Simulation summary

the gas-phase protolysis RuCp2 + PH3 → Ru(PH2)Cp + CpH was studied in PBE0-D3(BJ)//ωB97X-D3(BJ) (remark: the same calculation in ωB97M-V missed its lab check on activation energies; the saddle lies below the separated products), where its activation enthalpy ΔH‡ at 298 K for the singlet pathway from isolated reactants equals 164.5 kJ mol⁻¹.
Within HSE06-D3(BJ) on r2SCAN+rVV10 geometries, one N2 molecule on defect-free suspended single-layer InSe (bound by physisorption) is found to have a computed electronic bandgap at the Gamma point (periodic sheet, 64 atoms) of 2.51 eV.
An O atom (in C5HF6O2; bonded to C, and to 2 Zn of the surface) of reacted hexafluoroacetylacetone (enol) (split into C5HF6O2 (on Zn) and H (on O)) on fluorinated wurtzite-phase ZnO(10-10) carrying 11.9 F/nm² (0.75 nm⁻² coverage) was studied in PBEsol ΔSCF on r2SCAN+rVV10 geometries (remark: its lab check passed, but had no case like this; the surface is metastable, as it has a lower form; other products may be lower), where its O 1s core-level binding energy (CLBE, from the surface's pre-adsorption vacuum level, aligned to one measured peak) equals 538.49 eV and its O 1s CLS relative to the substrate component equals 1.30 eV.
The Se_{Si}-F_{i} associate in c-silicon (charge 0, spin 1/2, about Cs symmetry, nucleus: F with 1 Si at 1.62 Å, part of the defect, 3.13 Å from the atom with the most spin) was studied in HSE06 (remark: probably depends on the cell's size; sensitive to the k-mesh), where its net spin within the atom's Voronoi cell equals 0.016 electrons and its integrated p spin density inside the atomic PAW sphere equals 0.001 electrons.
Within rev-vdW-DF2, adsorbed NH2NH on a ruthenium (10-15) surface already covered with 1.8 ethylbenzene molecules per square nanometer (1.69 nm² cell, PhEt: ethylbenzene) (remark: this method missed its lab check on clean surfaces; the clean surface was searched harder than the layer; the clean surface's cell may differ in width) is found to have an adsorption energy relative to that on the clean surface (positive = destabilized) of 0.36 eV.
The point defect N_{i} in 3C-silicon carbide (F-43m) (μ_tot(q = +1) = 0 μB, μ_tot(q = 0) = 1 μB) was studied in HSE06 (remark: the spin is unsure), where its (0/+1) defect level above the top of the valence band equals 1.11 eV and its (0/+1) defect level below the bottom of the conduction band equals 1.11 eV.
Within HSE06, an O vacancy near the interface of SiO2 on the polar faces of 4H-SiC (5.6 Å into the amorphous SiO2 from interface 2, the C face, (000-1), of 4H-SiC against SiO2, total charge 0, reaction: Si-Si + a free H atom → Si• + H-Si, or a bridge of H) (remark: one path at one site in one model; not checked against measurements) is found to have a forward energy barrier of 0.16 eV, an activation energy of the reverse reaction of 1.21 eV and a reaction energy of -1.05 eV.
The Ga_{Al}-N_{O} associate in theta-alumina (charge 0, spin 1/2, on the Al site with 4 O at a mean 1.77 Å and the O site with 3 Al at a mean 1.79 Å, about C1 symmetry, nucleus: Al with 3 O at 1.75 to 1.79 Å and 1 N at 1.82 Å, 1.82 Å from the atom with the most spin) was studied in HSE06, where its ²⁷Al C_Q equals 5.03 MHz, its asymmetry parameter of the electric-field-gradient (EFG) tensor equals 0.38, its net spin within the atom's Voronoi cell equals 0.005 electrons, its N_s↑ − N_s↓ in the atom's PAW sphere equals -0.004 electrons, its integrated p spin density inside the atomic PAW sphere equals -0.004 electrons and its d-orbital spin population in the atom's PAW sphere equals 0.004 electrons.
gaseous PdF2 (name: palladium difluoride) was studied in G0W0@ωB97X-D3(BJ)//ωB97X-D3(BJ) (remark: not checked against measurements; a ground state's spin is unsure), where its binding energy of occupied level 7 counted down from the HOMO, degenerate levels counted once equals 14.0 eV, its binding energy of occupied level 8 counted down from the HOMO, degenerate levels counted once equals 14.1 eV, its binding energy of occupied level 9 counted down from the HOMO, degenerate levels counted once equals 14.4 eV, its binding energy of occupied level 10 counted down from the HOMO, degenerate levels counted once equals 14.4 eV, its binding energy of occupied level 11 counted down from the HOMO, degenerate levels counted once equals 14.7 eV and its binding energy of occupied level 12 counted down from the HOMO, degenerate levels counted once equals 15.5 eV.
CH3 adsorbed on Rh(100) (slab cell with a surface area of 1.16 nm²) was studied in optB88-vdW//rev-vdW-DF2 (remark: a forced packing, past saturation), where its average E_ads at 11.2 adsorbates/nm², negative for exothermic adsorption equals -1.59 eV.
Within optB88-vdW on rev-vdW-DF2 geometries, an ordered monolayer of the phosphonic acid C7H9O3P (R-PO(OH)2 → RPO3H* + H*, R = benzyl, H* on a surface anion) on bare rutile TiO2(110) (5.23 molecules per nm², 2 per cell) (remark: this kind of calculation missed its lab check; sensitive to the slab's thickness; such changes were mostly too negative; not every molecule is bonded to the surface; protons moved, so the layer isn't quite the equation's product) is found to have a WF shift vs. uncoated substrate (flat-band vacuum-level step) of -1.52 eV.
Within r2SCAN+rVV10 on rescaled r2SCAN geometries, one F atom captured by the N monovacancy in Ti2CN (I41/amd) (F in 6-fold Ti coordination) (remark: not checked against measurements; the lowest interstitial has a host atom off its site, which may take a high barrier to reach; in the undisturbed crystal it would dissolve less, bind to vacancies much more strongly and perhaps move faster) is found to have a vacancy trapping energy of interstitial fluorine neglecting zero-point energy (positive when trapping is favorable) of 5.23 eV and an energy released when the vacancy captures an interstitial F atom (positive if exothermic, with r²SCAN zero-point correction) of 5.24 eV.
the reaction Rh(CH2CHCH2)* → Rh* + CH2CHCH2* on Al/Rh-terminated RhAl(110) precovered with 3.0 I per nm² (slab cell with a surface area of 1.01 nm²) was studied in rev-vdW-DF2 (remark: this method puts whole depositions too far uphill), where its reaction energy with each species adsorbed separately equals 0.22 eV.
Within r2SCAN+rVV10, a 5-atom Ni cluster on hydroxylated monoclinic HfO2(-111), with 2.3 terminal OH and 2.3 bridging OH per nm² (lowest-energy 3D or upright configuration) is found to have a shortest intracluster Ni–Ni distance of 2.23 Å, a nearest-neighbor distance to a surface O atom of 1.95 Å, an overall charge state of the cluster from Bader charge analysis of 0.30 e, a total Hirshfeld spin moment of the cluster of 4.0 μB and an energy to detach the cluster from the support with its shape held frozen (positive if bound) of 5.00 eV.
The V_{Ge}-O_{i} associate in zinc-blende SiGe (F-43m) (an ordered alloy, charge 0, C2v symmetry, local vibrational mode: the 2nd highest of 5, mostly of atoms other than the defect's O) was studied in r2SCAN, where its change in harmonic vibrational frequency upon ¹⁸O labeling of the ¹⁶O atom of the defect equals -2.6 1/cm.
Within r2SCAN+rVV10, the reaction Zn(CH3)2(g) → ZnCH3* + CH3* (dissociative adsorption; ZnCH3 goes to the P atom and CH3 to the In atom) at two top atoms that face each other across a trough (bare In and bare P) on clean InP(110) (1.47 nm² cell) is found to have a ΔZPE‡ (transition state minus adsorbed state) of 0.00 eV, a ZPE correction to the transition state energy, referenced to the separated reactants of 0.01 eV, a zero-point vibrational energy (ZPVE) correction to the adsorption energy of the reactant before it reacts of 0.01 eV and a ZPE contribution to the overall reaction energy, from the separated reactants to the product of 0.04 eV.